First-principles data

| Formula | Space group | Functional | Remark | E_f [eV atom⁻¹] |
|---|---|---|---|---|
| Rb4Mn3ZnF12 | Im-3m | PBE+U | - | -3.0 |
| RuNbN₂ | #141 | MACE-MPA-0 (machine-learned potential) | - | -0.3 |
| CsCl-type MgPd | - | GGA-PBE | - | -0.7 |
| AuGaS₂ | #164 | LDA | doubtful: it includes the strain energy of another functional's geometry | -0.2 |
| Sn₂C₃ | #160 | rev-vdW-DF2 | - | 1.3 |
| NaBiSn2O6 | P4mm | SevenNet-0 (machine-learned potential) | - | -1.5 |
| Sr₂GaVO₆ | #123 | r²SCAN | doubtful: it includes the strain energy of another functional's geometry | -2.8 |
| ordered Ta₀.₅Nb₀.₅P | #44 | MACE-MPA-0 (machine-learned potential) | - | -0.9 |
| TaMoCN | #174 | vdW-DF2 | doubtful: it includes the strain energy of another functional's geometry | -0.5 |
| ordered Sn₀.₇₅Si₀.₂₅O₂ | #47 | GGA-PBEsol | doubtful: it includes the strain energy of another functional's geometry | -1.9 |
| AgTe₃ | #160 | GGA-PBEsol | - | 0.1 |
| YSi₂NbO₈ | #119 | GGA-PBE | - | -2.9 |
| BaMnSb₂ | #139 | GGA-PBEsol | - | -0.5 |
| Sr₂NiTl₂O₆ | #139 | PBE+U | - | -1.8 |
| NbWSe₃Te | #156 | r²SCAN+rVV10 | doubtful: it includes the strain energy of another functional's geometry | -0.6 |
| GeSi₅ | #187 | r²SCAN | - | 0.0 |